DFT results

| Formula | Case | Theory | Remark | Result |
|---|---|---|---|---|
| short-circuited Rh(001)/PbZr₀.₅Ti₀.₅O₃(001)/Rh(001) capacitor with a tetragonal P4mm film | 16 cation planes thick, ending in (Zr,Ti)O2 below and PbO above, ordered alloy, fcc Rh strained to fit the film, single domain, polarized away from the top interface | TASK on r2SCAN+rVV10 geometries | the same calculation in HSE06 missed its lab check; the electrode is strained by up to 6.0%; an interface reacted | n-type Schottky barrier with polarisation pointing away from the interface 1.38 eV; E_C − E_F at the interface that the polarisation points towards 0.93 eV; hole injection barrier at the electrode from which the polarization points away 2.02 eV; depth of the valence-band maximum below the electrode Fermi level (P toward the interface) 2.48 eV |
| short-circuited TiN(111)/wz-Al₀.₆₇Sc₀.₃₃N(0001)/TiN(111) heterostructure with each electrode terminated by its Ti plane | 8 cation planes thick, ordered alloy with zigzag chains of the rarer cation, rock-salt TiN strained to fit the film, abrupt single-domain model, with 1/3 H added for each outermost cation at its top interface, polarized away from the top interface | TASK on r2SCAN+rVV10 geometries | the same calculation in HSE06 missed its lab check; the electrode is strained by up to 5.6% | n-type Schottky barrier with polarisation pointing away from the interface 1.02 eV; E_C − E_F at the interface that the polarisation points towards 2.13 eV; hole injection barrier at the electrode from which the polarization points away 3.05 eV; depth of the valence-band maximum below the electrode Fermi level (P toward the interface) 1.94 eV |
| shorted capacitor of wurtzite Al0.67Sc0.33N (0001) on Al(111) and under Ru(0001) | 8 cation planes thick, ordered alloy with zigzag chains of the rarer cation, fcc Al and hcp Ru strained to fit the film, abrupt single-domain model, polarized away from the top interface | HSE06 band edges on the r2SCAN+rVV10 line-up | this method missed its lab check | n-type Schottky barrier with polarisation pointing away from the interface 1.68 eV; E_C − E_F at the interface that the polarisation points towards 1.37 eV; hole injection barrier at the electrode from which the polarization points away 2.44 eV; depth of the valence-band maximum below the electrode Fermi level (P toward the interface) 2.75 eV |
| (001)-oriented polar orthorhombic ZrO₂ (space group Pca2_1) between short-circuited (110)-oriented molybdenum electrodes | 8 cation planes thick, bcc Mo strained to fit the film, abrupt single-domain model, polarization counted from cubic fluorite, with 1/2 H added for each outermost cation at its top interface, polarized away from the top interface | RPBE on r2SCAN+rVV10 geometries | the same calculation in HSE06 missed its lab check | n-type Schottky barrier with polarisation pointing away from the interface 1.37 eV; E_C − E_F at the interface that the polarisation points towards 1.23 eV; hole injection barrier at the electrode from which the polarization points away 2.58 eV; depth of the valence-band maximum below the electrode Fermi level (P toward the interface) 2.71 eV |
| wurtzite Al₀.₆₇Sc₀.₃₃N(0001) capacitor with short-circuited Pt(111) electrodes | 8 cation planes thick, ordered alloy with zigzag chains of the rarer cation, fcc Pt strained to fit the film, single domain, with 1/3 O added for each outermost cation at its top interface, polarized away from the top interface | RPBE on r2SCAN+rVV10 geometries | the same calculation in HSE06 missed its lab check; an interface reacted | n-type Schottky barrier with polarisation pointing away from the interface 1.35 eV; E_C − E_F at the interface that the polarisation points towards 2.00 eV; hole injection barrier at the electrode from which the polarization points away 1.73 eV; depth of the valence-band maximum below the electrode Fermi level (P toward the interface) 1.07 eV |
| a shorted capacitor of polar (Pca21) Hf0.5Zr0.5O2 (111) between Rh(111) electrodes | 6 cation planes thick, ordered alloy, fcc Rh strained to fit the film, abrupt single-domain model, polarization counted from cubic fluorite, with 1 O added for each outermost cation at its top interface, polarized toward the top interface | TASK on r2SCAN+rVV10 geometries | the same calculation in HSE06 missed its lab check | n-type Schottky barrier with polarisation pointing away from the interface 2.59 eV; E_C − E_F at the interface that the polarisation points towards 3.50 eV; hole injection barrier at the electrode from which the polarization points away 2.75 eV; depth of the valence-band maximum below the electrode Fermi level (P toward the interface) 1.84 eV |
| shorted capacitor with Ta-ended TaN(111) electrodes on both sides of monoclinic (P21/c) Hf₀.₅Zr₀.₅O₂ (001) | 8 cation planes thick, ordered alloy, clamped to the polar phase's lattice, twofold axis a along the polar phase's long axis, rock-salt TaN strained to fit the film, abrupt single-domain model | TASK on r2SCAN+rVV10 geometries | the same calculation in HSE06 missed its lab check | Schottky barrier for electrons, averaged over the two electrodes 0.71 eV; Φ_Bp (mean of top and bottom interfaces) 4.43 eV |
| a shorted capacitor of polar (Pca21) Hf0.5Zr0.5O2 (111) between Ru(0001) electrodes | 6 cation planes thick, ordered alloy, hcp Ru strained to fit the film, abrupt single-domain model, polarization counted from cubic fluorite, with Mo in place of all the outermost cations and 1 O added for each outermost cation at its top interface, polarized away from the top interface | TASK on r2SCAN+rVV10 geometries | the same calculation in HSE06 missed its lab check | n-type Schottky barrier with polarisation pointing away from the interface 2.99 eV; E_C − E_F at the interface that the polarisation points towards 2.50 eV; hole injection barrier at the electrode from which the polarization points away 2.35 eV; depth of the valence-band maximum below the electrode Fermi level (P toward the interface) 2.84 eV |
| a shorted capacitor of polar (Pca21) Hf0.5Zr0.5O2 (001) between Ti-ended TiN(111) electrodes | 8 cation planes thick, ordered alloy, rock-salt TiN strained to fit the film, abrupt single-domain model, polarization counted from cubic fluorite, with W in place of all the outermost cations and 1 O added for each outermost cation at its top interface, polarized toward the top interface | TASK on r2SCAN+rVV10 geometries | the same calculation in HSE06 missed its lab check; sensitive to spin | n-type Schottky barrier with polarisation pointing away from the interface 1.35 eV; E_C − E_F at the interface that the polarisation points towards 2.61 eV; hole injection barrier at the electrode from which the polarization points away 4.06 eV; depth of the valence-band maximum below the electrode Fermi level (P toward the interface) 2.79 eV |
| shorted Ir(110)/t-Hf₀.₅Zr₀.₅O₂(100) (P42/nmc)/Ir(110) capacitor | 8 cation planes thick, ordered alloy, clamped to the polar phase's lattice, pseudocubic indices, fourfold axis in the plane along the polar phase's long axis, fcc Ir strained to fit the film, abrupt single-domain model | PBEsol with a finer k-mesh on r2SCAN+rVV10 geometries | the same calculation in HSE06 missed its lab check | Schottky barrier for electrons, averaged over the two electrodes 1.71 eV; Φ_Bp (mean of top and bottom interfaces) 2.55 eV |
| a shorted capacitor of polar (Pca21) ZrO2 (111) between Ru(0001) electrodes | 6 cation planes thick, hcp Ru strained to fit the film, abrupt single-domain model, polarization counted from cubic fluorite, with 1/2 O removed and 1/2 F added for each outermost cation at its top interface, polarized toward the top interface | PBEsol with a finer k-mesh on r2SCAN+rVV10 geometries | the same calculation in HSE06 missed its lab check | n-type Schottky barrier with polarisation pointing away from the interface 1.34 eV; E_C − E_F at the interface that the polarisation points towards 1.46 eV; hole injection barrier at the electrode from which the polarization points away 2.45 eV; depth of the valence-band maximum below the electrode Fermi level (P toward the interface) 2.33 eV |